## SrCaSi(001) (Pnma)/PbClF(001) (P4/nmm) interface
r²SCAN+rVV10 with HSE06 band edges results
band offset VBM(SrCaSi) − VBM(PbClF): 3.39 eV

## TiN(100)/PtS2 monolayer
r²SCAN+rVV10 results
rigid work of separation: 1.364 J/m²
vertical distance between the monolayer and the surface: 2.571 Å
WF of the contact: 2.847 eV
change in vacuum level upon adsorption of the 2D material: 2.073 eV

## PtS2(0001) (P-3m1) on a LiI(100) (Fm-3m) substrate
r²SCAN+rVV10 results
work of separation: 0.22 J/m²
shortest distance across the interface: 3.63 Å
interface dipole: 0.31 eV

## Cu(111) (Fm-3m) on a Mo(111) (Im-3m) substrate
r²SCAN+rVV10 results
work of separation: 3.36 J/m²
shortest distance across the interface: 2.52 Å
junction contact potential: 0.87 eV

## Si(100)/ReSi interface, with Bi segregated at the interface
r²SCAN results
interfacial energy γ: 1.67 J/m²

## AlGaN2(0001)/NiZn interface
r²SCAN results
interfacial energy γ: 1.52 J/m²

## Zr(0001) on YF3(010) (β-YF3 structure)
r²SCAN+rVV10 results
interface distance d_int: 1.31 Å

## Er3Si5 on Si(001), with segregated As
r²SCAN with HSE06 band edges results
remark: this method failed its lab check; 4f levels left out
n-SBH: 0.27 eV
p-SBH: 0.85 eV

## Ru(10-11) (P6_3/mmc) on a SiO2(10-10) (P3_221) substrate
r²SCAN+rVV10 results
shortest distance across the interface: 2.09 Å

## Pd(111) coating on Hf-terminated SrHfO3(101) (orthorhombic perovskite structure)
r²SCAN+rVV10 with HSE06 band edges results
n-SBH: 3.31 eV

## BiCd/a-Al2O3
r²SCAN results
remark: a learned potential made the glass
vacuum WF of the gate electrode with the dielectric removed: 4.066 eV
unrelaxed work of adhesion: 0.388 J/m²

## SiGe(100)/ScPt interface
r²SCAN with HSE06 band edges results
remark: this method failed its lab check
n-SBH: 0.38 eV
p-SBH: 0.66 eV

## Cu(100)/BiOCl monolayer
r²SCAN+rVV10 results
rigid work of separation: 0.458 J/m²
vertical distance between the monolayer and the surface: 2.516 Å
WF of the contact: 4.594 eV
change in vacuum level upon adsorption of the 2D material: -0.284 eV

## InP(110) (F-43m) on a MgV2O6(001) (C2/m) substrate
r²SCAN+rVV10 results
work of separation: 0.38 J/m²
shortest distance across the interface: 2.14 Å
interface dipole: -0.19 eV

## Mo2N(101) (I4_1/amd) on an IrO2(100) (P4_2/mnm) substrate
r²SCAN+rVV10 results
work of separation: 5.51 J/m²
shortest distance across the interface: 2.02 Å
junction contact potential: -2.59 eV

## crystalline AuNb on amorphous ZrO2
r²SCAN results
remark: a learned potential made the glass; this method failed its lab check
eWF: 3.774 eV

## Si→Te substitution at the NiSi(001)/Si(001) junction interface, 1.12×10¹⁴ atoms/cm²
HSE results
remark: a nearly equal site gives another shift; the contact is strongly strained; an idealized interface; the same calculation in r2SCAN failed its lab check
substitutional impurity energy in the bulk of the silicon, referenced to the principal interfacial site: 2.49 eV
ΔE (substituting for Si in Si atomic layer 3, relative to the main interface site): 0.66 eV
energy at the substitutional site in the second Si atomic layer relative to the main interface site: 0.02 eV
substitutional impurity energy in the first atomic plane of silicon, referenced to the principal interfacial site: 0.00 eV
dopant energy on the Si sublattice deep inside NiSi, relative to the primary interface site: 2.21 eV

## Si3Ge(210) (P-4m2) [diamond structure (310)] on an AgGaSe2(110) (I-42d) substrate
r²SCAN+rVV10 results
work of separation: 1.35 J/m²
shortest distance across the interface: 2.32 Å
interface dipole: 0.01 eV

## InSe(0001) (P6_3/mmc) on a Te(10-10) (P3_121) substrate
r²SCAN+rVV10 results
work of separation: 0.23 J/m²
shortest distance across the interface: 3.49 Å
interface dipole: 0.03 eV

## amorphous Si0.6Sr0.4O0.97N0.42 on InGaSb2
r²SCAN results
remark: a learned potential made the glass; this method failed its lab check
gate dielectric density: 3.364 g/cm3
ε_∞ of the gate dielectric: 2.892

## P63/mmc BaNiO3(10-10) on Fd-3m MgAl2O4(111)
r²SCAN+rVV10 results
work of separation: 2.32 J/m²
shortest distance across the interface: 1.83 Å
interface dipole: -0.87 eV

## Dy2O2Te(103) (I4/mmm) on a BaTiO3(110) (P4mm) substrate
r²SCAN+rVV10 results
work of separation: 1.48 J/m²
shortest distance across the interface: 2.01 Å
interface dipole: 0.32 eV

## I-42d AgAlTe2(110) on F-43m CdSe(110)
HSE results
remark: not checked against measurements
band offset VBM(AgAlTe2) − VBM(CdSe): 0.79 eV
band offset CBM(AgAlTe2) − CBM(CdSe): 1.36 eV

## Cmcm TaB(001) on P-4m2 InGaSb2(100) [zincblende (110)]
r²SCAN+rVV10 results
remark: this method failed a lab check: work of separation
work of separation: 1.99 J/m²

## InSb(110) (F-43m)/HgCdTe2(112) (P-4m2) [zincblende (110)] interface, coincidence cell 3
HSE results
remark: not checked against measurements
band offset VBM(InSb) − VBM(HgCdTe2): 0.40 eV
band offset CBM(InSb) − CBM(HgCdTe2): 0.03 eV

## InAs(110)/α-FeSi2 interface
r²SCAN with HSE06 band edges results
remark: this method failed a lab check: a barrier's change between two contacts on one III–V crystal; this method failed a lab check: a barrier's change between two nitrides or other such compounds on Si or Ge
n-SBH: -0.49 eV
p-SBH: 0.74 eV

## 4H-SiC(0001)/PdSb2 interface
r²SCAN results
interfacial energy γ: 1.76 J/m²

## VP4 on SiGe(001)
r²SCAN results
interfacial energy γ: 1.01 J/m²

## Zn in place of Ge or Si at the interface of Ge on Si(001), 1.69×10¹⁴ per cm²
r²SCAN results
segregation energy from bulk Si: -0.81 eV
segregation energy from bulk Ge: 0.12 eV
transfer energy from bulk Si to bulk Ge: -0.92 eV

## HfSiS(001) (P4/nmm) on a MgTe2(100) (Pa-3) substrate
r²SCAN+rVV10 with HSE06 band edges results
remark: this method failed a lab check: a barrier's change between two metals on one substrate
n-SBH: 0.63 eV
p-SBH: 1.11 eV

## SiGe(110)/EuSi2 interface
r²SCAN results
interfacial energy γ: 1.06 J/m²

## CdTe/Cd0.9375Mg0.0625Se0.1875Te0.8125, pseudomorphic on CdTe(001)
HSE06 with spin–orbit coupling results
band offset CBM(Cd0.9375Mg0.0625Se0.1875Te0.8125) − CBM(CdTe): -0.125 eV
band offset VBM(CdTe) − VBM(Cd0.9375Mg0.0625Se0.1875Te0.8125): 0.079 eV
theoretical energy gap of CdTe: 1.266 eV
theoretical energy gap of Cd0.9375Mg0.0625Se0.1875Te0.8125: 1.221 eV